amorphous Al2O3, reaction Al-O + HCl → Al-Cl + H-O of one molecule with one Al-O bond, at one 1.79 Å bond picked as typical, with the attacked Al bonded to 4 O, and the leaving O to 3 Al at angles of 125° and 134° to the bond
functional: r2SCAN+rVV10
remark: a learned potential made the glass
calculated Γ-point band gap of the cell before the molecule is introduced: 4.36 eV

amorphous SiBCN with 8% H (modelled as Si28B24N54C8H10), reaction Si-C + H2O → Si-OH + H-C of one molecule with one Si-C bond, at one 1.82 Å bond picked for a low transition state, with the attacked Si bonded to 3 N and 1 C, and the leaving C to 1 B and 2 Si at angles of 106° and 133° to the bond
functional: r2SCAN+rVV10
remark: the glass is a bond-switching model; this glass's gap and easiest reactions may be those of defects
calculated Γ-point band gap of the cell before the molecule is introduced: 2.50 eV
calculated Γ-point electronic gap of the cell in the initial state (molecule in place, not yet reacted): 2.61 eV